Calculated properties

Q: What does r2SCAN meta-GGA give for beta-Sn5Ti6?
A: The abs. cross section per particle volume (small sphere in water, 400–700 nm) is 14 μm²/μm³ and the abs. cross section per particle volume (small sphere in water, 700–1350 nm) is 5.9 μm²/μm³.